When I incorporated on the Sb sublattice in Al2 As1 Sb1 (P-4m2) (ordered alloy, under the most favorable growth conditions for the defect, Δμ_I = -1.06 eV and Δμ_Sb = -0.48 eV relative to the elemental phases) is calculated with r2SCAN+rVV10 with HSE06 band edges (remark: not checked against measurements), the energy of formation for net charge +2 with the electron chemical potential at the VBM is 0.29 eV, the energy of formation for net charge +1 with the electron chemical potential at the VBM is 1.41 eV, the energy of formation for net charge 0 with the electron chemical potential at the VBM is 2.61 eV and the formation energy with the Fermi level at midgap is 1.62 eV.
We ran r2SCAN with HSE06 band edges on vanadium incorporated on the In sublattice in Al3 As4 In1 (P-43m) (ordered alloy, under the most favorable growth conditions for the defect, Δμ_V = -1.33 eV and Δμ_In = -0.78 eV relative to the elemental phases) (remark: not checked against measurements) and found that its energy of formation for net charge 0 with the electron chemical potential at the VBM is 1.25 eV, its energy of formation for net charge -1 with the electron chemical potential at the VBM is 2.95 eV, its energy of formation for net charge -2 with the electron chemical potential at the VBM is 5.58 eV and its formation energy with the Fermi level at midgap is 1.25 eV.
When Cd incorporated on the Ta sublattice in Ta3N5 (tantalum(V) nitride) (Cmcm) (8f Wyckoff site, 6 N neighbours at a mean 2.09 Å, Δμ_Cd = 0 eV, Δμ_Ta = -1.68 eV) is calculated with r2SCAN with HSE06 band edges (remark: not checked against measurements), the energy of formation for net charge +3 with the electron chemical potential at the VBM is 3.13 eV, the energy of formation for net charge +2 with the electron chemical potential at the VBM is 4.39 eV, the energy of formation for net charge +1 with the electron chemical potential at the VBM is 5.11 eV, the energy of formation for net charge 0 with the electron chemical potential at the VBM is 6.09 eV, the energy of formation for net charge -2 with the electron chemical potential at the VBM is 8.56 eV and the energy of formation for net charge -3 with the electron chemical potential at the VBM is 9.47 eV.
When an interstitial Ag atom in zinc-blende boron phosphide (under the most favourable growth conditions for the dopant, Δμ_Ag = 0 eV relative to the elemental phase) is calculated with r2SCAN with HSE06 band edges (remark: a lower state may be missing; not checked against measurements), the energy of formation for net charge +1 with the electron chemical potential at the VBM is 7.05 eV and the formation energy with the Fermi level at midgap is 8.03 eV.
When an interstitial Fe atom in trigonal lithium niobate (under the most favourable growth conditions for the dopant, Δμ_Fe = 0 eV relative to the elemental phase) is calculated with r2SCAN with HSE06 band edges (remark: a lower state may be missing; the guest may have taken a host atom's site; not checked against measurements), the energy of formation for net charge +5 with the electron chemical potential at the VBM is -12.27 eV, the energy of formation for net charge +3 with the electron chemical potential at the VBM is -9.28 eV, the energy of formation for net charge +2 with the electron chemical potential at the VBM is -5.99 eV, the energy of formation for net charge +1 with the electron chemical potential at the VBM is -1.82 eV and the formation energy with the Fermi level at midgap is -1.73 eV.
When Ni incorporated on the Ge sublattice in cristobalite-like germanium diselenide (I-42d) (dopant-favourable growth limit, (Δμ_Ni, Δμ_Ge) = (-0.5, -0.33) eV with respect to the elements) is calculated with r2SCAN+rVV10 with HSE06 band edges (remark: the defect may not keep this charge in a larger cell; not checked against measurements), the energy of formation for net charge +2 with the electron chemical potential at the VBM is 1.70 eV.
When Ce on W's site in WO3 (P21/c) (in the growth that favours it most, with chemical potentials relative to the elements of -8.97 eV for Ce and -5.96 eV for W) is calculated with r2SCAN with HSE06 band edges (remark: not checked against measurements), the energy of formation for net charge +2 with the electron chemical potential at the VBM is 1.93 eV, the energy of formation for net charge +1 with the electron chemical potential at the VBM is 3.12 eV, the energy of formation for net charge 0 with the electron chemical potential at the VBM is 4.18 eV, the energy of formation for net charge -1 with the electron chemical potential at the VBM is 5.97 eV, the energy of formation for net charge -2 with the electron chemical potential at the VBM is 7.01 eV and the formation energy with the Fermi level at midgap is 3.90 eV.
We ran r2SCAN+rVV10 with HSE06 band edges on Nb incorporated on the Ga sublattice in zinc-blende gallium antimonide (dopant-favourable growth limit, (Δμ_Nb, Δμ_Ga) = (-0.71, -0.26) eV with respect to the elements) (remark: an unsure finite-size correction; not checked against measurements) and found that its energy of formation for net charge +2 with the electron chemical potential at the VBM is 3.07 eV, its energy of formation for net charge 0 with the electron chemical potential at the VBM is 2.56 eV, its energy of formation for net charge -1 with the electron chemical potential at the VBM is 3.58 eV, its energy of formation for net charge -2 with the electron chemical potential at the VBM is 4.72 eV, its energy of formation for net charge -4 with the electron chemical potential at the VBM is 7.04 eV and its formation energy with the Fermi level at midgap is 2.56 eV.
When Ba on Bi's site in BiSbTe3 (P2/m) (an ordered alloy, in the growth that favours it most, with chemical potentials relative to the elements of -4.34 eV for Ba and -0.67 eV for Bi) is calculated with r2SCAN+rVV10 with HSE06 band edges (remark: an unsure finite-size correction; not checked against measurements), the energy of formation for net charge -1 with the electron chemical potential at the VBM is 1.16 eV and the formation energy with the Fermi level at midgap is 0.86 eV.
We ran r2SCAN+rVV10 with HSE06 band edges on an interstitial Mo atom in Mg1 Se2 Zn1 (P-4m2) (chemically ordered alloy, growth conditions giving the lowest formation energy, Δμ(Mo) = 0 eV with respect to elemental Mo) (remark: a lower state may be missing; an unsure finite-size correction; not checked against measurements) and found that its energy of formation for net charge +4 with the electron chemical potential at the VBM is 0.62 eV and its energy of formation for net charge +3 with the electron chemical potential at the VBM is 0.01 eV.
When an interstitial Pd atom in Ge4 S1 Se3 (P-1) (chemically ordered alloy, growth conditions giving the lowest formation energy, Δμ(Pd) = -0.94 eV with respect to elemental Pd) is calculated with r2SCAN+rVV10 with HSE06 band edges (remark: a lower state may be missing; not checked against measurements), the energy of formation for net charge +2 with the electron chemical potential at the VBM is 0.77 eV, the energy of formation for net charge +1 with the electron chemical potential at the VBM is 1.04 eV, the energy of formation for net charge 0 with the electron chemical potential at the VBM is 1.21 eV and the formation energy with the Fermi level at midgap is 1.21 eV.
We ran r2SCAN with HSE06 band edges on an interstitial Ni atom in rhombohedral lanthanum aluminate (under the most favourable growth conditions for the dopant, Δμ_Ni = 0 eV relative to the elemental phase) (remark: not converged with the cell's size; a lower state may be missing; not checked against measurements) and found that its energy of formation for net charge +3 with the electron chemical potential at the VBM is -1.49 eV.
We ran r2SCAN with HSE06 band edges on Rh incorporated on the Zn sublattice in Mg1 Se4 Zn3 (P-43m) (ordered alloy, under the most favorable growth conditions for the defect, Δμ_Rh = -0.02 eV and Δμ_Zn = -0.85 eV relative to the elemental phases) (remark: the defect may not keep this charge in a larger cell; an unsure finite-size correction; not checked against measurements) and found that its energy of formation for net charge +3 with the electron chemical potential at the VBM is 1.30 eV.
We ran HSE06 on S on O's site in β-Ga2O3 (C2/m) (on the 4i site with 3 Ga neighbours at a mean 1.91 Å, with the pure elements as reservoirs) (remark: not checked against measurements) and found that its energy of formation for net charge +2 with the electron chemical potential at the VBM is 0.10 eV.
We ran r2SCAN+rVV10 with HSE06 band edges on a substitutional Bi impurity in trigonal tellurium (P3121) (dopant-favourable growth limit, (Δμ_Bi, Δμ_Te) = (-0.67, 0) eV with respect to the elements) (remark: an unsure finite-size correction; not checked against measurements) and found that its energy of formation for net charge -1 with the electron chemical potential at the VBM is 0.96 eV and its formation energy with the Fermi level at midgap is 0.66 eV.
When Ca incorporated on the B sublattice in Al7 B1 N8 (Cm) (ordered alloy, under the most favorable growth conditions for the defect, Δμ_Ca = -1.53 eV and Δμ_B = -1.72 eV relative to the elemental phases) is calculated with r2SCAN with HSE06 band edges + a polaron self-interaction correction (remark: the host itself is unstable; the chemical potentials are unsure; not converged with the cell's size; not checked against measurements), the energy of formation for net charge 0 with the electron chemical potential at the VBM is 0.58 eV.
We ran r2SCAN+rVV10 with HSE06 band edges on interstitial Pd in galena (PbS) (Fm-3m) (in the growth that favours it most, with chemical potentials relative to the elements of -0.25 eV for Pd) (remark: a lower state may be missing; the defect may not keep this charge in a larger cell; not checked against measurements) and found that its energy of formation for net charge +2 with the electron chemical potential at the VBM is 1.63 eV.
We ran r2SCAN with HSE06 band edges + a hydrogenic model with r2SCAN's band mass on Bi incorporated on the Zn sublattice in Mg1 O2 Zn1 (Pmc21) (ordered alloy, under the most favorable growth conditions for the defect, Δμ_Bi = 0 eV and Δμ_Zn = -1.15 eV relative to the elemental phases) (remark: the host itself is unstable; the chemical potentials are unsure; not checked against measurements) and found that its energy of formation for net charge 0 with the electron chemical potential at the VBM is 2.53 eV.
When Bi incorporated on the Al sublattice in Al1 Ga3 P4 (P-43m) (ordered alloy, under the most favorable growth conditions for the defect, Δμ_Bi = 0 eV and Δμ_Al = -1.49 eV relative to the elemental phases) is calculated with r2SCAN with HSE06 band edges (remark: not checked against measurements), the energy of formation for net charge +2 with the electron chemical potential at the VBM is 0.41 eV, the energy of formation for net charge +1 with the electron chemical potential at the VBM is 0.97 eV, the energy of formation for net charge 0 with the electron chemical potential at the VBM is 2.17 eV, the energy of formation for net charge -2 with the electron chemical potential at the VBM is 7.41 eV and the formation energy with the Fermi level at midgap is 2.11 eV.
We ran HSE06 on interstitial Si in MgZn7Se8 (F-43m) (an ordered alloy, with the pure elements as reservoirs) (remark: a lower state may be missing; the guest may have taken a host atom's site; not checked against measurements) and found that its energy of formation for net charge +4 with the electron chemical potential at the VBM is -0.36 eV.
When Ir on In's site in InAl3P4 (P-43m) (an ordered alloy, with the pure elements as reservoirs) is calculated with HSE06 (remark: a hybrid suits this metal reservoir poorly; not checked against measurements), the energy of formation for net charge -2 with the electron chemical potential at the VBM is 5.67 eV.
When an interstitial Pt atom in cubic zinc selenide (under the most favourable growth conditions for the dopant, Δμ_Pt = -0.18 eV relative to the elemental phase) is calculated with r2SCAN with HSE06 band edges (remark: a lower state may be missing; not checked against measurements), the energy of formation for net charge +2 with the electron chemical potential at the VBM is 1.52 eV, the energy of formation for net charge +1 with the electron chemical potential at the VBM is 1.75 eV, the energy of formation for net charge 0 with the electron chemical potential at the VBM is 2.37 eV and the formation energy with the Fermi level at midgap is 2.37 eV.
We ran r2SCAN+rVV10 with HSE06 band edges on Pd incorporated on the In sublattice in Al1 As4 In3 (P-43m) (ordered alloy, under the most favorable growth conditions for the defect, Δμ_Pd = -0.78 eV and Δμ_In = -0.57 eV relative to the elemental phases) (remark: not converged with the cell's size; not checked against measurements) and found that its energy of formation for net charge +2 with the electron chemical potential at the VBM is 2.23 eV.
We ran r2SCAN with HSE06 band edges on an interstitial Fe atom in wurtzite beryllium oxide (P63mc) (under the most favourable growth conditions for the dopant, Δμ_Fe = 0 eV relative to the elemental phase) (remark: a lower state may be missing; not checked against measurements) and found that its energy of formation for net charge +1 with the electron chemical potential at the VBM is 4.31 eV, its energy of formation for net charge 0 with the electron chemical potential at the VBM is 10.58 eV, its energy of formation for net charge -1 with the electron chemical potential at the VBM is 18.58 eV and its formation energy with the Fermi level at midgap is 9.10 eV.